{"formula": "CdZn2Se3", "sg": "Imm2", "xc": "G0W0 with spin-orbit coupling", "theoretical energy gap [eV]": 2.15}
{"formula": "LaScNi2Si2", "sg": "P-3m1", "xc": "DFT-r2SCAN", "magnetic moment per atom [μB/atom]": 0.00}